Computed values

Cu2O(100) with 5.6 bridging OH per nm² (a model of copper's native oxide), reaction HfCl4 → HfCl3* + Cl* at a full inhibitor layer of (dimethylamino)trimethylsilane (bound by SiMe3(NMe2) + H* → SiC3H9* + C2H7N; 2.8 per nm²), 1.43 nm² cell by HSE06-D3(BJ)//r2SCAN+rVV10 (remark: not checked against measurements) → TS energy relative to separated reactants 0.56 eV, Ea from the adsorbed state 1.05 eV, transition-state destabilization by the inhibitor (positive if raised), inhibited minus uninhibited surface at their respective best sites 1.84 eV
gas-phase reaction Al(GeH3)Cl2 → AlCl2 + GeH3 by PBE0-D3(BJ) → Al-Ge bond length to the leaving ligand in the reactant 2.444 Å, summed Wiberg-Mayer bond order to the departing ligand 0.93, compliance-based force constant of the bond that breaks 136 N/m, Bader charge of the leaving ligand in the reactant -0.55 e, vertical electronic dissociation energy (unrelaxed fragments) 288 kJ/mol
amorphous In-Zn oxide (In:Zn = 2:1), O atom (bonded to 3 In and 1 Zn; 3.53 Å from the defect) at interstitial H (charge -1; as a hydroxyl; nearest metals In at 2.5 Å, In at 2.8 Å, In at 2.8 Å, In at 3.1 Å and In at 3.4 Å) by HSE06 on r2SCAN geometries (remark: such values missed their lab check; a learned potential made the glass; metals trap two of the electrons, and in HSE06 such forms are almost never as stable as charge +1; includes a lasting rearrangement of the glass; the sign means little, as η is near 1) → ¹⁷O quadrupolar coupling constant C_Q 1.64 MHz
bare W(110), reaction Hf(NMe2)4 → C8H23HfN4* + H* (by C-H scission; Hf(NMe2)4 = tetrakis(dimethylamido)hafnium) at a full inhibitor layer of benzenethiol (bound by PhSH → C6H5* + S* + ½ H2; 2.0 per nm²), 1.48 nm² cell, gas at 10 Pa by transition-state theory on r2SCAN+rVV10 (remark: not checked against measurements; an unconfirmed saddle; with estimated vibrations) → Arrhenius activation energy of the reaction from the adsorbed state at 250 °C 0.32 eV, log10 of the prefactor of the reaction from the adsorbed state in s⁻¹ at 250 °C 8.5, log10(k/s⁻¹) from the adsorbed state at 250 °C 5.4, log10 γ (γ = reaction probability per collision) at 250 °C -5.0
low-density a-InGaZnO4 (ρ = 5.24 g/cm³), Ga atom (neighbours O at 1.86, 1.86, 1.91 and 1.92 Å; nearest metal Ga at 2.97 Å; 5.27 Å from the defect) at an O vacancy (charge +1; the missing O was bonded to 1 In and 2 Zn; nearest metals Zn at 1.7 Å, In at 2.2 Å, Zn at 2.3 Å, Zn at 3.7 Å and In at 4.0 Å) by r²SCAN (remark: not checked against measurements; a learned potential made the glass; this method's Ga and In couplings were 30 to 70% too small in two measured radicals; the isotropic part lacks core polarization; this form is never the stable one in HSE06) → ⁶⁹Ga isotropic hyperfine coupling constant 30.4 MHz, smallest-magnitude principal value of the ⁶⁹Ga hyperfine tensor 29.3 MHz, intermediate-magnitude principal value of the ⁶⁹Ga hyperfine tensor 29.7 MHz, largest-magnitude principal value of the ⁶⁹Ga hyperfine tensor 32.0 MHz
o-HfO2 (space group Pca21, No. 29), C(O), charge +1, spin 1/2, on the O site with 4 Hf at a mean 2.18 Å, about C1 symmetry, nucleus: C with 1 O at 1.44 Å and 4 Hf at 2.22 to 2.51 Å, part of the defect and with the most spin by DD-PBE0 on HSE06 geometries (remark: the electron may be partly the host's own) → A_iso(¹³C) 52.5 MHz, b(¹³C) (where A∥ = a + 2b) 62.8 MHz, net spin within the atom's Voronoi cell 0.641 electrons
cubic Al3Sc (space group Pm-3m, No. 221), Al(Sc) by r²SCAN → point-defect relaxation volume from a 108-site supercell calculation -0.7 Å^3, net atomic charge of antisite Al from Bader analysis 0.21 e
an adlayer of atomic I on Co/Si-terminated CoSi(100), 1.17 nm² cell by rev-vdW-DF2 (remark: not checked against measurements) → mean reaction energy per adsorbate for forming the adlayer from I2(g), at 0.9 nm⁻² -1.59 eV, mean reaction energy per adsorbate for forming the adlayer from I2(g), at 1.7 nm⁻² -1.61 eV, mean reaction energy per adsorbate for forming the adlayer from I2(g), at 2.6 nm⁻² -1.60 eV, mean reaction energy per adsorbate for forming the adlayer from I2(g), at 3.4 nm⁻² -1.61 eV, mean reaction energy per adsorbate for forming the adlayer from I2(g), at 4.3 nm⁻² -1.61 eV, mean reaction energy per adsorbate for forming the adlayer from I2(g), at 5.1 nm⁻² -1.62 eV
bare Ru(0001), reaction [C5H14NSi]* + HfCl4 → Cl* + [C5H14NSi]HfCl3* at a full inhibitor layer of (dimethylamino)trimethylsilane (bound by SiMe3(NMe2) → SiC5H14N* + ½ H2; 1.9 per nm²), 1.57 nm² cell, gas at 10 Pa by transition-state theory on rev-vdW-DF2//r2SCAN+rVV10 (remark: not checked against measurements; the product can fall back, so it assumes a further step that takes 1 s; with estimated vibrations) → log₁₀ of the net reaction rate per surface site (s⁻¹) at 150 °C, side reactions ignored -16.4, log₁₀ of the net reaction rate per surface site (s⁻¹) at 250 °C, side reactions ignored -15.8, log₁₀ of the net reaction rate per surface site (s⁻¹) at 350 °C, side reactions ignored -15.4
TiN(111) covered by 2/3 ML O + 1/3 ML OH, both on the N sites that continue the bulk lattice, Cl atom (bonded to Ti of the surface) of adsorbed atomic Cl, coverage 1.08 per nm² by r2SCAN ΔSCF on r2SCAN+rVV10 geometries (remark: its lab check passed, but had no case like this; an idealized termination; a bond of the surface opens; the hole is probably overscreened in this small cell) → Cl 2p3/2 binding energy (referenced to the Fermi level, calibrated to one measured line) 199.33 eV
gas-phase reaction InCp → In + Cp by PBE0-D3(BJ) → In-C bond length to the leaving ligand in the reactant 2.616 Å, summed Wiberg-Mayer bond order to the departing ligand 1.14, Bader charge of the leaving ligand in the reactant -0.53 e, vertical electronic dissociation energy (unrelaxed fragments) 349 kJ/mol
dissociative ionization of gas-phase NbF5(OH2) by electron impact to give NbF4(OH2)⁺ + F + 2e⁻ by B2GP-PLYP-D3(BJ)//ωB97X-D3(BJ) (remark: not checked against measurements) → thermochemical threshold at 0 K 12.66 eV
otherwise H-covered Si(001)-2×1 with rebonded SB steps, reaction PCl3(g) → PCl2* + Cl* (dissociative adsorption) at two neighbouring rebonded atoms at a step's foot (bare Si and bare Si), 4.73 nm² cell by RPBE//r2SCAN+rVV10 (remark: not checked against measurements) → precursor-state adsorption energy before reaction (negative = bound) -0.50 eV, energy of reaction, from isolated reactants to product -2.50 eV
H2Se adsorbed on α-cristobalite SiO2(101) with 2.4 –OSi(CH3)3 and 2.4 –OH per nm², coverage 0.61 per nm², intact by r2SCAN+rVV10 (remark: one of several forms of this termination) → q_ads (Bader, net) 0.04 e, vacuum energy level shift on adsorption 0.03 eV
hydroxylated α-Al2O3 substrate, (0001) face, bridging OH site density 15.3 nm⁻², reaction (O)2AlMe* + H2O → (O)2Al(OH)* + CH4 (co-reactant's ligand exchange; following O-H* + AlMe3 → O-AlMe2* + CH4 and then O-H* + O-AlMe2* → (O)2AlMe* + CH4; the grafted Al is bonded to one Al, two O and one OH of the surface), 1.37 nm² cell by rev-vdW-DF2//r2SCAN+rVV10 (remark: r2SCAN+rVV10 missed its lab check on barriers; a higher saddle may lie on the way) → activation barrier from the adsorbed state 1.22 eV, transition state energy with respect to the isolated reactants 0.58 eV, reverse reaction barrier relative to the adsorbed product state 1.57 eV
diffusion of the Al self-interstitial along the coincidence interface of Al3Sc(111) with N-terminated WC-type TaN(0001), matched at 1:4 surface cells, rotated by 0°, TaN strained by -1.6% and -1.6% by RPBE (remark: the same calculation in r2SCAN missed its lab check; an idealized interface) → energy change on moving the defect from bulk Al3Sc to the boundary (negative if energetically favourable) -0.57 eV